K$_2$FeF$_5$ (C2/m) by r2SCAN+U => elastic constant (C44) 21.5 GPa, elastic constant (C55) 21.6 GPa, elastic constant (C66) 20.9 GPa, elastic constant (C15) 1.5 GPa, elastic constant (C25) 1.5 GPa, elastic constant (C35) -2.7 GPa
SnV(PO4)2 (P21/m) by r2SCAN+U => mean Bader basin volume (Sn) 10.1 Å³, mean Bader basin volume (V) 10.5 Å³, mean Bader basin volume (P) 2.8 Å³, mean Bader basin volume (O) 14.7 Å³